* 3C-SiC (No. 216), vacancy on the Si sublattice (V_Si), 3C polytype, charge -1, spin 3/2, about Td symmetry, nucleus: Si with 4 C at 1.88 to 1.89 Å, 4.65 Å from the atom with the most spin, mean of 12 alike: HSE06 (remark: the isotropic part lacks core polarization) ²⁹Si A-tensor principal component of least magnitude -0.82 MHz, intermediate-magnitude principal value of the ²⁹Si hyperfine tensor -0.86 MHz, largest-magnitude principal component of A(²⁹Si) -1.74 MHz
* Si, interstitial vanadium, charge +1, spin 2, about D2d symmetry, nucleus: Si with 4 Si at 2.33 to 2.41 Å and 1 V at 2.48 Å, 2.48 Å from the atom with the most spin, mean of 4 alike: HSE06 (remark: the ground state is unsure; the isotropic part lacks core polarization) ²⁹Si A-tensor principal component of least magnitude 7.51 MHz, intermediate-magnitude principal value of the ²⁹Si hyperfine tensor 11.7 MHz, largest-magnitude principal component of A(²⁹Si) 13.3 MHz
* α-quartz SiO2 (No. 154), Ge–As complex (Ge_Si–As_Si), charge 0, spin 1/2, about C1 symmetry, nucleus: Si with 4 O at 1.61 to 1.62 Å, 3.18 Å from the atom with the most spin: HSE06 (remark: this charge is never the stable one; the isotropic part lacks core polarization) ²⁹Si A-tensor principal component of least magnitude -18.9 MHz, intermediate-magnitude principal value of the ²⁹Si hyperfine tensor -19.0 MHz, largest-magnitude principal component of A(²⁹Si) -23.1 MHz
* zinc-blende SiGe, vacancy on the Si sublattice (V_Si), an ordered alloy, charge -1, spin 3/2, about Td symmetry, nucleus: Si with 4 Ge at 2.40 to 2.41 Å, 6.17 Å from the atom with the most spin, mean of 12 alike: HSE06 (remark: the isotropic part lacks core polarization) ²⁹Si A-tensor principal component of least magnitude -2.67 MHz, intermediate-magnitude principal value of the ²⁹Si hyperfine tensor -2.76 MHz, largest-magnitude principal component of A(²⁹Si) -4.90 MHz
* Si2N2O (Cmc21), vacancy of O, charge +1, spin 1/2, about Cs symmetry, nucleus: Si with 3 N at 1.69 to 1.70 Å, with the most spin, mean of 2 alike: HSE06 (remark: this charge is never the stable one; the isotropic part lacks core polarization) ²⁹Si A-tensor principal component of least magnitude -145 MHz, intermediate-magnitude principal value of the ²⁹Si hyperfine tensor -146 MHz, largest-magnitude principal component of A(²⁹Si) -211 MHz
* beta-Si3N4 (P63/m), B on Si's site next to O on N's site, charge -1, spin 1/2, on the N site with 3 Si at a mean 1.74 Å, about C1 symmetry, nucleus: Si with 4 N at 1.70 to 1.76 Å, 3.1 Å from the atom with the most spin: HSE06 (remark: this charge is never the stable one; the isotropic part lacks core polarization) ²⁹Si A-tensor principal component of least magnitude -127 MHz, intermediate-magnitude principal value of the ²⁹Si hyperfine tensor -127 MHz, largest-magnitude principal component of A(²⁹Si) -144 MHz